First-principles data

## Mg3CuGa3 (C2/m)
DFT (r2SCAN) results
absorption of a small sphere in water (400 to 700 nm): 10 μm²/μm³
absorption of a small sphere in water (700 to 1350 nm): 4.3 μm²/μm³

## Y2NiPd (Pmn21)
DFT (r2SCAN) results
absorption of a small sphere in water (400 to 700 nm): 19 μm²/μm³
absorption of a small sphere in water (700 to 1350 nm): 5.7 μm²/μm³

## Pd3CuGe2 (Ibam)
DFT (r2SCAN) results
absorption of a small sphere in water (400 to 700 nm): 19 μm²/μm³
absorption of a small sphere in water (700 to 1350 nm): 5.5 μm²/μm³

## MgVRh2 (Fm-3m)
DFT (r2SCAN) results
absorption of a small sphere in water (400 to 700 nm): 11 μm²/μm³
absorption of a small sphere in water (700 to 1350 nm): 4.8 μm²/μm³

## Cu3GeSeS3 (Cm)
DFT (r2SCAN) results
absorption of a small sphere in water (400 to 700 nm): 8.5 μm²/μm³
absorption of a small sphere in water (700 to 1350 nm): 15 μm²/μm³

## LaNiCu4 (P-6m2)
DFT (r2SCAN) results
absorption of a small sphere in water (400 to 700 nm): 21 μm²/μm³
absorption of a small sphere in water (700 to 1350 nm): 4.8 μm²/μm³

## CaLa2Au2 (P4/mbm)
DFT (r2SCAN) results
absorption of a small sphere in water (400 to 700 nm): 37 μm²/μm³
absorption of a small sphere in water (700 to 1350 nm): 5.7 μm²/μm³

## VRh3Pt2 (Cmmm)
DFT (r2SCAN) results
absorption of a small sphere in water (400 to 700 nm): 7.7 μm²/μm³
absorption of a small sphere in water (700 to 1350 nm): 2.0 μm²/μm³

## WMnP2 (P63/mmc)
DFT (r2SCAN) results
absorption of a small sphere in water (400 to 700 nm): 12 μm²/μm³
absorption of a small sphere in water (700 to 1350 nm): 5.3 μm²/μm³

## Sr2NiGe3 (Fmmm)
DFT (r2SCAN) results
absorption of a small sphere in water (400 to 700 nm): 15 μm²/μm³
absorption of a small sphere in water (700 to 1350 nm): 6.9 μm²/μm³

## Sc4PdInGa2 (R-3m)
DFT (r2SCAN) results
absorption of a small sphere in water (400 to 700 nm): 15 μm²/μm³
absorption of a small sphere in water (700 to 1350 nm): 6.2 μm²/μm³

## Sc2ZrInO (P4/mmm)
DFT (r2SCAN) results
absorption of a small sphere in water (400 to 700 nm): 16 μm²/μm³
absorption of a small sphere in water (700 to 1350 nm): 5.4 μm²/μm³